crystal; symmetry; theory; calculated band-gap energy [eV]
Ta₄Nb₂C₃; No. 156; HSE06; 0.00